Crystal  Space group  Theory  Formation energy per atom [eV atom⁻¹]  expt.
Sc5NiRh4  P4/mmm, no. 123  DFT-r2SCAN  -0.95  -
Zr2TiS6  C2/m, no. 12  r²SCAN+rVV10  -1.68  -
KAm2NbO6  C2/m, no. 12  DFT-r2SCAN  -3.02  -
CaPaWO6  P-31c, no. 163  DFT-r2SCAN  -3.07  -
C6H12F6O8S4Sr  C2/c, no. 15  r²SCAN+rVV10  -1.04  -
SrHfO3  P4/mbm  DFT-r2SCAN  -3.64  SrHfO3 (Pnma): formation enthalpy -426.26 kcal/mol (298 K)
Y6Cu2S  P21/c  DFT-r2SCAN  -0.59  -
CoAl6Ge2  P-62m, no. 189  DFT-r2SCAN  -0.11  -
RuPt3  P4/mmm, no. 123  DFT-r2SCAN  -0.02  -
C4H10Sb  P-1  r²SCAN+rVV10  -0.10  -
Nb6VSn  Cmmm, no. 65  DFT-r2SCAN  -0.07  -
ScAgAlSn  Pmmm, no. 47  DFT-r2SCAN  -0.35  -